First-principles data

HSEsol+SOC gives NaGeSb (space group P6_3mc) ((0001) biaxial strain, ε = +1%) a volume per atom of 27.6 Å3/atom.
N12 predicts that K2Ag2SeTe (space group P-6m2) has a volume per atom of 29.7 Å3/atom.
HSE06 predicts that VCrB2 (space group Amm2) (at 2.5 GPa) has a volume per atom of 8.4 Å3/atom.
PBEsol gives ReAg8 (space group I4/mmm) a volume per atom of 16.4 Å3/atom.